Computed values

compound, system, method, remark, result
In-Zn-O in the amorphous phase (In:Zn at. ratio 5:1), "In atom (bonded to 5 O at 2.05 to 2.21 Å), defect-free, quenched sample 7", LAK on r2SCAN geometries, "such values missed their lab check, which had only other elements; a learned potential made the glass; the sign means little, as η is near 1", QCC C_Q for In-115 130 MHz
In-Ga-O in the amorphous phase (In:Ga at. ratio 1:1), "In atom (bonded to 6 O; 3.35 Å from the defect) at interstitial H (charge -1; as a hydroxyl; nearest metals Ga at 2.3 Å, Ga at 2.6 Å, In at 2.6 Å, Ga at 2.6 Å and In at 2.7 Å)", HSE06 on r2SCAN geometries, "such values missed their lab check, which had only other elements; a learned potential made the glass; metals trap two of the electrons, and in HSE06 such forms are almost never as stable as charge +1; includes a lasting rearrangement of the glass", QCC C_Q for In-115 -131 MHz
amorphous InGaZnO_x (In/Ga/Zn molar ratio 1/2/1), "In atom (bonded to 6 O; to 5 O without the defect; 3.02 Å from the defect) at interstitial H (charge -1; as a hydroxyl; nearest metals Ga at 2.5 Å, In at 2.7 Å, In at 3.0 Å, Ga at 3.1 Å and Zn at 3.1 Å)", DFT (r2SCAN), "such values missed their lab check, which had only other elements; a learned potential made the glass; it may ionize in a larger cell; metals trap two of the electrons, and in HSE06 such forms are almost never as stable as charge +1", QCC C_Q for In-115 -302 MHz; EFG asymmetry parameter η 0.88
amorphous InGaZnO_x (In/Ga/Zn molar ratio 1/4/1), "In atom (bonded to 6 O at 2.11 to 2.48 Å), defect-free, quenched sample 7", LAK on r2SCAN geometries, "such values missed their lab check, which had only other elements; a learned potential made the glass", QCC C_Q for In-115 202 MHz
amorphous InGaZnO_x (In/Ga/Zn molar ratio 3/1/1), "In atom (neighbours O at 2.07, 2.14, 2.15, 2.19 and 2.34 Å; nearest metal In at 3.29 Å; 2.66 Å from the defect) at an O vacancy (charge +2; the missing O was bonded to 4 In; nearest metals In at 2.2 Å, In at 2.6 Å, In at 2.7 Å, In at 3.1 Å and In at 3.6 Å)", LAK on r2SCAN geometries, "such values missed their lab check, which had only other elements; a learned potential made the glass", QCC C_Q for In-115 142 MHz; EFG asymmetry parameter η 0.38
In-Zn-O in the amorphous phase (In:Zn at. ratio 1:3), "In atom (bonded to 5 O; 3.51 Å from the defect) at an O vacancy (charge 0; the missing O was bonded to 4 Zn; nearest metals Zn at 1.2 Å, Zn at 1.5 Å, Zn at 2.6 Å, Zn at 3.0 Å and Zn at 3.0 Å)", LAK on r2SCAN geometries, "such values missed their lab check, which had only other elements; a learned potential made the glass; it may ionize in a larger cell; includes a lasting rearrangement of the glass", QCC C_Q for In-115 -101 MHz
amorphous InGaZnO_x (In/Ga/Zn molar ratio 2/1/3), "In atom (bonded to 5 O; to 6 O without the defect; 2.62 Å from the defect) at an O vacancy (charge +2; the missing O was bonded to 1 In, 1 Ga and 2 Zn; nearest metals Zn at 2.2 Å, Ga at 2.3 Å, Zn at 2.4 Å, In at 2.6 Å and Zn at 3.4 Å)", LAK on r2SCAN geometries, "such values missed their lab check, which had only other elements; a learned potential made the glass", QCC C_Q for In-115 189 MHz
In-Ga-O in the amorphous phase (In:Ga at. ratio 1:2), "In atom (bonded to 6 O at 2.11 to 2.37 Å), defect-free, quenched sample 7", LAK on r2SCAN geometries, "such values missed their lab check, which had only other elements; a learned potential made the glass", QCC C_Q for In-115 248 MHz
amorphous In-Ga-Zn oxide (In:Ga:Zn = 4:1:1), "In atom (bonded to 5 O; to 4 O without the defect; 3.97 Å from the defect) at an O vacancy with one H 2.5 Å away (charge -1; as H on metal; the missing O was bonded to 4 In; the metals nearest to the vacant site are In at 1.9 Å, In at 2.0 Å, In at 2.0 Å, In at 2.4 Å and In at 3.7 Å)", DFT (r2SCAN), "such values missed their lab check, which had only other elements; a learned potential made the glass; the structure isn't a minimum in HSE06; it may ionize in a larger cell; metals trap two of the electrons, and in HSE06 such forms are almost never as stable as charge +1; includes a lasting rearrangement of the glass", QCC C_Q for In-115 233 MHz; EFG asymmetry parameter η 0.88
amorphous In-Ga-Zn oxide (In:Ga:Zn = 2:1:2), "In atom (bonded to 6 O; to 5 O without the defect; 3.71 Å from the defect) at an O vacancy (charge +2; the missing O was bonded to 3 In; nearest metals In at 2.3 Å, In at 2.4 Å, In at 2.5 Å, Zn at 3.2 Å and In at 3.4 Å)", HSE06 on r2SCAN geometries, "such values missed their lab check, which had only other elements; a learned potential made the glass; includes a lasting rearrangement of the glass", QCC C_Q for In-115 -244 MHz
In-Ga-O in the amorphous phase (In:Ga at. ratio 2:1), "In atom (bonded to 5 O; 2.67 Å from the defect) at interstitial H (charge +1; as a hydroxyl; nearest metals Ga at 2.5 Å, In at 2.7 Å, In at 2.8 Å, Ga at 3.1 Å and In at 3.1 Å)", DFT (r2SCAN), "such values missed their lab check, which had only other elements; a learned potential made the glass; includes a lasting rearrangement of the glass", QCC C_Q for In-115 256 MHz; EFG asymmetry parameter η 0.46
amorphous InGaZnO_x (In/Ga/Zn molar ratio 10/1/1), "In atom (bonded to 6 O; 3.54 Å from the defect) at an O vacancy (charge 0; the missing O was bonded to 2 In, 1 Ga and 1 Zn; nearest metals In at 1.4 Å, Ga at 1.7 Å, In at 2.5 Å, Zn at 2.6 Å and In at 3.5 Å)", LAK on r2SCAN geometries, "such values missed their lab check, which had only other elements; a learned potential made the glass", QCC C_Q for In-115 -147 MHz
amorphous In-Ga-Zn oxide (In:Ga:Zn = 5:1:3), "In atom (bonded to 5 O; 3.42 Å from the defect) at two interstitial H from a split H2 (charge 0; as one H on metal and a hydroxyl; the metals nearest to either H are Zn at 1.7 Å, Zn at 2.0 Å, In at 2.5 Å, In at 2.6 Å and In at 2.6 Å)", DFT (r2SCAN), "such values missed their lab check, which had only other elements; a learned potential made the glass", QCC C_Q for In-115 -334 MHz; EFG asymmetry parameter η 0.66
amorphous InGaZnO_x (In/Ga/Zn molar ratio 5/1/6), "In atom (bonded to 6 O; 3.68 Å from the defect) at an O vacancy holding one H (charge +1; as H on metal; the missing O was bonded to 1 In and 2 Zn; nearest metals Zn at 1.9 Å, Zn at 2.0 Å, In at 2.3 Å, Zn at 2.8 Å and Zn at 3.1 Å)", DFT (r2SCAN), "such values missed their lab check, which had only other elements; a learned potential made the glass; includes a lasting rearrangement of the glass", QCC C_Q for In-115 -82 MHz; EFG asymmetry parameter η 0.25
amorphous In-Zn oxide (In:Zn = 2:1), "In atom (bonded to 5 O; 2.53 Å from the defect) at an O vacancy with one H 3.8 Å away (charge -1; as H on metal; the missing O was bonded to 3 In and 1 Zn; the metals nearest to the vacant site are Zn at 1.8 Å, In at 1.8 Å, In at 2.2 Å, Zn at 2.9 Å and In at 3.2 Å)", HSE06 on r2SCAN geometries, "such values missed their lab check, which had only other elements; a learned potential made the glass; it may ionize in a larger cell; metals trap two of the electrons, and in HSE06 such forms are almost never as stable as charge +1; the sign means little, as η is near 1", QCC C_Q for In-115 77 MHz
amorphous InGaZnO_x (In/Ga/Zn molar ratio 3/2/1), "In atom (bonded to 6 O; 3.71 Å from the defect) at an O vacancy holding one H (charge -1; as H on metal; the missing O was bonded to 2 In and 2 Ga; nearest metals Ga at 1.6 Å, Ga at 1.7 Å, In at 2.5 Å, In at 2.9 Å and In at 3.5 Å)", DFT (r2SCAN), "such values missed their lab check, which had only other elements; a learned potential made the glass; metals trap two of the electrons, and in HSE06 such forms are almost never as stable as charge +1; includes a lasting rearrangement of the glass; the sign means little, as η is near 1", QCC C_Q for In-115 -275 MHz; EFG asymmetry parameter η 0.92
am-In2O3, "In atom (bonded to 5 O and 1 H; to 5 O without the defect; 1.98 Å from the defect) at an O vacancy holding one H (charge +1; as H on metal; the missing O was bonded to 4 In; nearest metals In at 2.3 Å, In at 2.4 Å, In at 2.5 Å, In at 2.6 Å and In at 3.5 Å)", HSE06 on r2SCAN geometries, "such values missed their lab check, which had only other elements; a learned potential made the glass", QCC C_Q for In-115 -281 MHz
low-density amorphous InGaZnO4 (5.24 g/cm³), "In atom (with a share of the trapped electrons; neighbours O at 2.07, 2.13 and 2.21 Å; nearest metal In at 2.84 Å; 1.78 Å from the defect) at an O vacancy with one H 4.2 Å away (charge -1; as H on metal; the missing O was bonded to 2 In and 1 Zn; the metals nearest to the vacant site are In at 1.6 Å, In at 1.8 Å, Zn at 2.2 Å, Zn at 2.6 Å and In at 3.4 Å)", LAK on r2SCAN geometries, "such values missed their lab check, which had only other elements; a learned potential made the glass; metals trap two of the electrons, and in HSE06 such forms are almost never as stable as charge +1", QCC C_Q for In-115 205 MHz; EFG asymmetry parameter η 0.68
amorphous InGaZnO_x (In/Ga/Zn molar ratio 1/3/2), "In atom (bonded to 4 O and 1 H; to 5 O without the defect; 1.95 Å from the defect) at an O vacancy holding one H (charge +1; as H on metal; the missing O was bonded to 2 In and 1 Ga; nearest metals In at 1.9 Å, In at 2.1 Å, Ga at 2.8 Å, Zn at 3.3 Å and Ga at 3.4 Å)", LAK on r2SCAN geometries, "such values missed their lab check, which had only other elements; a learned potential made the glass", QCC C_Q for In-115 297 MHz
In-Ga-O in the amorphous phase (In:Ga at. ratio 3:1), "In atom (bonded to 5 O; 3.48 Å from the defect) at an O vacancy (charge +2; the missing O was bonded to 2 In and 1 Ga; nearest metals In at 2.3 Å, Ga at 2.3 Å, In at 2.4 Å, Ga at 3.2 Å and In at 3.4 Å)", HSE06 on r2SCAN geometries, "such values missed their lab check, which had only other elements; a learned potential made the glass; includes a lasting rearrangement of the glass", QCC C_Q for In-115 -153 MHz
In-Ga-O in the amorphous phase (In:Ga at. ratio 1:5), "In atom (bonded to 6 O; 3.80 Å from the defect) at an O vacancy (charge 0; the missing O was bonded to 3 Ga; nearest metals Ga at 1.5 Å, Ga at 2.0 Å, Ga at 2.1 Å, In at 3.5 Å and Ga at 3.7 Å)", LAK on r2SCAN geometries, "such values missed their lab check, which had only other elements; a learned potential made the glass", QCC C_Q for In-115 251 MHz
In-Zn-O in the amorphous phase (In:Zn at. ratio 1:2), "In atom (bonded to 6 O; 3.95 Å from the defect) at interstitial H (charge -1; as H on metal; nearest metals Zn at 1.8 Å, In at 1.9 Å, In at 2.3 Å, Zn at 2.8 Å and Zn at 3.2 Å)", DFT (r2SCAN), "such values missed their lab check, which had only other elements; a learned potential made the glass; usually not the lowest form at this charge; includes a lasting rearrangement of the glass", QCC C_Q for In-115 -145 MHz; EFG asymmetry parameter η 0.71
amorphous InGaZnO_x (In/Ga/Zn molar ratio 2/3/1), "In atom (bonded to 5 O; 2.86 Å from the defect) at an O vacancy holding one H (charge +1; as H on metal; the missing O was bonded to 2 In, 1 Ga and 1 Zn; nearest metals Ga at 2.1 Å, In at 2.2 Å, Zn at 2.3 Å, In at 2.9 Å and Ga at 3.5 Å)", HSE06 on r2SCAN geometries, "such values missed their lab check, which had only other elements; a learned potential made the glass", QCC C_Q for In-115 204 MHz
In-Zn-O in the amorphous phase (In:Zn at. ratio 1:1), "In atom (bonded to 5 O; 3.88 Å from the defect) at an O vacancy holding one H (charge +1; as H on metal; the missing O was bonded to 2 In and 2 Zn; nearest metals Zn at 1.9 Å, In at 2.1 Å, Zn at 2.6 Å, In at 3.0 Å and In at 3.6 Å)", LAK on r2SCAN geometries, "such values missed their lab check, which had only other elements; a learned potential made the glass", QCC C_Q for In-115 -100 MHz